Computed values

HfTiPd2 [P4/mmm] by r2SCAN -> Fermi-level density of states 0.68 per eV per atom
VCr₂B₆ [P6/mmm] by r2SCAN -> Fermi-level density of states 0.27 per eV per atom
Ti₈CoNi₃ [P4/mmm] by r2SCAN -> Fermi-level density of states 0.69 per eV per atom
ScZr₂Ag [P4mm] by r2SCAN -> Fermi-level density of states 0.75 per eV per atom